Calculations on Sb on C's site in 4H-SiC in P63mc (4H polytype, hexagonal (h) C site, neutral, 1 unpaired electron, 1e20 defects/cm³, averaged over directions) with PBEsol (partly with r2SCAN force constants) + T-matrix and Boltzmann transport (remark: the same calculation in r2SCAN missed its lab check; leaves out scattering by the defect's spin or reorientation; from a small supercell, whose images affect the defect strongly; sensitive to a small gap between the defect's levels) yield a reduction of the lattice thermal conductivity at 300 K of 71 % and an added thermal resistivity at 300 K of 5.6 m K/kW.